DFT results

1. orthorhombic Mg6NiO8 in Cmmm, no. 65: r²SCAN bulk modulus B0 152 GPa
2. cubic AuNb26 in Im-3m, no. 229, non-spin-polarized: r²SCAN mean atomic volume 17.9 Å³/atom
3. cubic AuBe2Ru in Fm-3m, no. 225: r²SCAN magnetic moment per atom 0.00 μB/atom
4. In2Si2O7 in C2/m: r2SCAN+rVV10 ρ_calc 5.05 g/cm^3, formation energy ΔEcp relative to the most competing phases -27 meV/atom, cohesive energy 5.73 eV/atom; vs expt.: density = 5112 kg/m³
5. monoclinic BBaBiS4 in C2/m, no. 12, neutral Bi vacancy defect (VBi): r2SCAN+rVV10 total magnetic moment difference (cell with one vacancy minus perfect cell) 1 μ_B
6. triclinic Fe7O18Ti5 in P1, no. 1: HSE06 theoretical band gap 0.99 eV
7. Al5Sb3Te3 in Cm: DD-r2SCANH with spin-orbit coupling DD-r2SCANH minimum direct gap minus fundamental gap 0.22 eV
8. monoclinic LuO4Ta in P2/c, no. 13, Na substitutional on Lu (NaLu): r2SCAN, against HSE06's band edges deepest defect energy level (above the VBM or below the CBM, whichever is closer) 1.12 eV
9. stannite CuInS4Zn2: the study of doping limits (r2SCAN, against HSE06's band edges) p-type pinning energy relative to the VBM 0.43 eV, n-type doping limit below the CBM 0.43 eV, max(n-type doping limit below CBM, p-type doping limit above VBM) 0.43 eV
10. orthorhombic CaO3V in Pnma, no. 62: r2SCAN+U+rVV10 ρ_calc 4.32 g/cm^3, formation energy ΔEcp relative to the most competing phases -18 meV/atom; vs expt.: density = 4.291 g/cm³ (perovskite type, X-ray cell volume)
11. tetragonal Cs4I5Tl in I4, no. 79: r2SCAN+rVV10 formation enthalpy -1.54 eV/atom
12. orthorhombic ordered SnSe0.5S0.5 in Pmn21, no. 31: the study of doping limits (r2SCAN+rVV10, against HSE06's band edges) p-type pinning energy relative to the VBM -0.42 eV, n-type doping limit below the CBM -0.01 eV
13. orthorhombic O14Sr5W3 in Aea2, no. 41: r²SCAN magnetic moment per atom 0.00 μB/atom
14. Nb4NiGa in P4/mcc, (210) surface, no spin: r²SCAN specific surface energy 2.62 J m-2
15. rhombohedral Al5Mn in R-3c, no. 167: r²SCAN formation enthalpy -0.10 eV/atom
16. hexagonal BaO9Si3Sn in P-6c2, no. 188: LDA elastic shear modulus 52 GPa, Young's modulus 136 GPa
17. tetragonal LiNd2Si2 in P4/mbm, no. 127: r²SCAN elastic shear modulus 39 GPa, Young's modulus 97 GPa
18. tetragonal ordered Hg0.25Cd0.75Te in I-42m, no. 121, He in an interstitial position (He_i): r2SCAN+rVV10 binding energy Eb of one inserted He atom -0.28 eV, relaxation volume of one He interstitial 3.2 Å³, change in total magnetic moment of the cell on adding one He atom 0.00 μ_B
19. hexagonal Mo3NaTe3 in P63/m, no. 176: r²SCAN magnetic moment per atom 0.00 μB/atom
20. orthorhombic C2GaHf4 in Cmcm, no. 63: r²SCAN surface energy γ of the lowest-energy face in its most stable termination 1.86 J m-2, electron work function for the energetically most favorable surface orientation and termination 4.01 eV
21. gunningite (ZnSO4·H2O), (011) face: band alignment in G0W0 (on r2SCAN's bands) quasiparticle ionisation energy (IE) from G_0W_0 10.07 eV, one-shot GW electron affinity at the most stable facet 1.89 eV
22. tetragonal CdHg2MgS4 in I-42m, no. 121: HSE06 hole Fermi surface complexity factor (HSE06) 2.2, hole mass mh along the lowest-mass direction with the HSE06 hybrid functional 0.92 mₑ, largest principal hole effective mass (HSE06) 1.09 mₑ, min[E_VB1(k) − E_VB2(k)] for the top two valence bands near the VBM (HSE06) 0.01 eV, assured HSE06 complexity factor for holes 2.2, assured HSE06 hole DOS effective mass 1.65 mₑ
23. hexagonal GeMnTi in P-62m, no. 189: r²SCAN formation enthalpy -0.58 eV/atom
24. Heusler LiNi2Sn: r²SCAN elastic shear modulus 30 GPa, Young's modulus 84 GPa
25. orthorhombic Bi2LaTl2 in Cmcm, no. 63: r2SCAN+rVV10 mean atomic volume 31.9 Å³/atom
26. orthorhombic B4MoY (041) in Pbam, no. 55: r²SCAN specific surface energy 2.48 J m-2
27. tetragonal InPt2Y2 in P4/mbm, no. 127: r²SCAN mean atomic volume 22.0 Å³/atom
28. tetragonal ordered ZnTe0.2Se0.8 in I-4, no. 82: LDA bulk modulus B0 68 GPa
29. monoclinic S4Sc2Y in C2/m, no. 12: r²SCAN ρ_calc 3.37 g/cm^3, formation energy ΔEcp relative to the most competing phases 14 meV/atom, cohesive energy 5.70 eV/atom, density of states at the Fermi energy 0.30 per eV per atom
30. orthorhombic Se2Tb2Te in Immm, no. 71: HSE06 (remark: 4f levels left out) theoretical band gap 2.05 eV
31. tetragonal Au2CaMg4 (100) in P42/mnm, no. 136: r²SCAN specific surface energy 0.84 J m-2
32. YAgSn in P63mc: r2SCAN+rVV10 mean atomic volume 23.4 Å³/atom